According to DFT (r2SCAN), H_i in B2 nickel beryllide has a binding energy of one added H atom of -0.87 eV, a volume that one added H atom takes up of 3.6 Å³ and a change of the cell's net moment with one H atom added of 0.00 μB. According to DFT (r2SCAN), interstitial H in PrTi2Al20 (Fd-3m) (remark: 4f moments left out) has a binding energy of one added H atom of -0.46 eV, a volume that one added H atom takes up of 3.5 Å³ and a change of the cell's net moment with one H atom added of 0.00 μB. At the DFT (r2SCAN) level, interstitial H in RuOsSi2 (Fm-3m) shows a binding energy of one added H atom of -1.94 eV and a volume that one added H atom takes up of 4.5 Å³. According to DFT (r2SCAN), H_i in ReAlSi (P4/nmm) has a binding energy of one added H atom of -1.60 eV, a volume that one added H atom takes up of 3.3 Å³ and a change of the cell's net moment with one H atom added of 0.00 μB. According to DFT (r2SCAN), H_i in Y3Zr2Pt3 (P63/mcm) has a binding energy of one added H atom of 1.18 eV, a volume that one added H atom takes up of -6.1 Å³ and a change of the cell's net moment with one H atom added of -2.93 μB. According to DFT (r2SCAN), H_i in VOsB4 (Pmma) has a binding energy of one added H atom of -0.36 eV, a volume that one added H atom takes up of 2.1 Å³ and a change of the cell's net moment with one H atom added of 0.00 μB. At the DFT (r2SCAN) level, H_i in pyrite-type rhodium ditelluride shows a binding energy of one added H atom of -0.88 eV, a volume that one added H atom takes up of 3.5 Å³ and a change of the cell's net moment with one H atom added of 0.00 μB. At the DFT (r2SCAN) level, H_i in LaNiGa (P4/nmm) (remark: in a cell of 12 atoms) shows a binding energy of one added H atom of 0.68 eV and a volume that one added H atom takes up of 2.8 Å³. At the BEEF-vdW level, H_i in Ir2BeSi (Fm-3m) shows a binding energy of one added H atom of -2.02 eV, a volume that one added H atom takes up of 5.1 Å³ and a change of the cell's net moment with one H atom added of 0.00 μB. At the DFT (r2SCAN) level, H_i in Sm5Pt2Bi (I4/mcm) (remark: 4f moments left out) shows a binding energy of one added H atom of 1.08 eV, a volume that one added H atom takes up of 2.4 Å³ and a change of the cell's net moment with one H atom added of 0.00 μB. At the DFT (r2SCAN) level, interstitial H in RhPd5 (P-3m1) (remark: in a cell of 24 atoms) shows a binding energy of one added H atom of 0.07 eV and a volume that one added H atom takes up of 2.3 Å³. According to DFT (r2SCAN), interstitial H in Li3Ca9Nd3Mg34Zn9 (R3m) (remark: 4f moments left out) has a binding energy of one added H atom of 1.10 eV, a volume that one added H atom takes up of 1.3 Å³ and a change of the cell's net moment with one H atom added of -1.1 μB. According to r²SCAN+U, H_i in lanthanum vanadite (Pnma) has a binding energy of one added H atom of -1.60 eV, a volume that one added H atom takes up of 8.0 Å³ and a change of the cell's net moment with one H atom added of 1 μB. According to r²SCAN+rVV10, H_i in CdBiSb (P1) (remark: in a cell of 12 atoms) has a binding energy of one added H atom of -0.56 eV and a volume that one added H atom takes up of 7.3 Å³. According to DFT (r2SCAN), interstitial H in Pd2ZnAl (Fm-3m) (remark: in a cell of 16 atoms) has a binding energy of one added H atom of -0.92 eV and a volume that one added H atom takes up of 4.2 Å³. At the DFT (r2SCAN) level, H_i in Li2In3Zr10N15 (C2) shows a binding energy of one added H atom of -0.98 eV, a volume that one added H atom takes up of 3.8 Å³ and a change of the cell's net moment with one H atom added of 0.00 μB. According to DFT (r2SCAN), H_i in Y3Sc2Pt3 (P63/mcm) has a binding energy of one added H atom of 0.99 eV, a volume that one added H atom takes up of -2.3 Å³ and a change of the cell's net moment with one H atom added of 0.00 μB. At the DFT (r2SCAN) level, H_i in Lu5MgAl5SiO18 (P21) shows a binding energy of one added H atom of -3.45 eV, a volume that one added H atom takes up of 5.8 Å³ and a change of the cell's net moment with one H atom added of 1 μB. At the DFT (r2SCAN) level, interstitial H in ScB13C (Ima2) shows a binding energy of one added H atom of -0.79 eV, a volume that one added H atom takes up of 1.1 Å³ and a change of the cell's net moment with one H atom added of 0.00 μB. According to DFT (r2SCAN), H_i in WSi (P4/nmm) has a binding energy of one added H atom of -0.62 eV, a volume that one added H atom takes up of 2.8 Å³ and a change of the cell's net moment with one H atom added of 0.00 μB. According to DFT (r2SCAN), H_i in rock-salt titanium nitride (Fm-3m) has a binding energy of one added H atom of -2.44 eV, a volume that one added H atom takes up of 2.8 Å³ and a change of the cell's net moment with one H atom added of 0.00 μB. At the DFT (r2SCAN) level, interstitial H in NiRh3 (Pm-3m) shows a binding energy of one added H atom of -0.16 eV, a volume that one added H atom takes up of 2.1 Å³, a change of the cell's net moment with one H atom added of -0.32 μB and a net moment lost on adding one H atom of 0.32 μB. According to DFT (r2SCAN), H_i in Ta5C4N (R-3m) has a binding energy of one added H atom of -1.72 eV, a volume that one added H atom takes up of 2.8 Å³ and a change of the cell's net moment with one H atom added of 0.00 μB. At the DFT (r2SCAN) level, H_i in Pt4Cu5 (I4/mmm) shows a binding energy of one added H atom of -0.13 eV, a volume that one added H atom takes up of 3.1 Å³ and a change of the cell's net moment with one H atom added of 0.00 μB.